First-principles data

Sr₂Ni in C2/m, no. 12 by r2SCAN+rVV10 → D(EF) 0.57 per eV per atom
LiBa4Pu3O12 in C2/m by r2SCAN+U → electric field gradient Vzz at Li 0.00 ×10²¹ V/m²
Li₂₃Sr₆ in Fm3̄m, no. 225 by r2SCAN → D(EF) 0.62 per eV per atom
BiInS₂ in C2/m, no. 12 by r2SCAN+rVV10 → average net Bader charge per Bi atom 0.50 e, average net Bader charge per In atom 1.44 e, average net Bader charge per S atom -0.97 e